Simulation summary

orthorhombic CrCl2 (Pnnm, #58) was studied in revPBE (remark: it relaxed far from the starting structure; in its own antiferromagnetic order), where its net magnetic moment μ equals 0.00 μB/atom.

Within r²SCANh, cubic PrRu4P12 (Im-3, #204) (remark: 4f moments left out) is found to have a net magnetic moment μ of 0.03 μB/atom.

Within r²SCANh, pyrite-type RhSe2 is found to have a net magnetic moment μ of 0.33 μB/atom.

orthorhombic CsGdZnTe3 (Cmcm, #63) was studied in r²SCANh (remark: in its own antiferromagnetic order), where its net magnetic moment μ equals 0.00 μB/atom.

Within vdW-DF-cx, orthorhombic EuMnO3 (Pnma, #62) is found to have a net magnetic moment μ of 0.64 μB/atom.

Within r²SCAN+rVV10, Mn3Al2Si3O12 garnet (remark: in its own antiferromagnetic order) is found to have a net magnetic moment μ of 0.00 μB/atom.

Within optB86b-vdW, MgFe2O4 (Imma) is found to have a net magnetic moment μ of 0.01 μB/atom. Experimentally, MgFe2O4 (spinel, Fd-3m) has a saturation moment per atom of 0.157 μB (0 K).

tetragonal YNi2B2C (I4/mmm, #139) was studied in r²SCANh, where its net magnetic moment μ equals 0.05 μB/atom.

tetragonal Na2Ti2Sb2O (I4/mmm, #139) was studied in PBE+D3 (remark: in its own antiferromagnetic order), where its net magnetic moment μ equals 0.00 μB/atom.

AlB2-type VB2 was studied in r²SCAN-L, where its net magnetic moment μ equals 0.00 μB/atom.

C15 TaCo2 (Fd-3m, #227) was studied in OFR2, where its net magnetic moment μ equals 0.22 μB/atom.

Within PBE0, cubic GdAl2 (Fd-3m, #227) is found to have a net magnetic moment μ of 2.46 μB/atom. In the lab, it shows a saturation moment per atom of 2.37 μB (MgCu2 type, single crystal, 4.2 K, induction magnetometry).

cubic CoSe2 (Pa-3) was studied in vdW-DF3-opt2, where its net magnetic moment μ equals 0.03 μB/atom.

Within HSE06+D3, hexagonal Laves phase LaOs2 is found to have a net magnetic moment μ of 0.11 μB/atom.

Within LAK, monoclinic MnSiO3 (P2_1/c, #14) (remark: in its own antiferromagnetic order) is found to have a net magnetic moment μ of 0.00 μB/atom.

tetragonal GdAg2 (I4/mmm, #139) was studied in rev-vdW-DF2 (remark: in its own antiferromagnetic order), where its net magnetic moment μ equals 0.00 μB/atom.